MgZnMo2N4 (P-3m1) (-1.2% [0001] uniaxial strain) was studied in HSE06, where its theoretical band gap equals 1.32 eV.
Within r²SCAN, AgCu8 (P-31m) (-0.5% [1-100] uniaxial strain) is found to have a mean transverse strain of 0.161 %.
Within PBEsol, AuSn2Bi (P21/m) is found to have a shortest distance from Au to another atom of 2.891 Å.
SrPbSSe (R3m) was studied in r²SCAN, where its volume equals 28.8 Å³ per atom.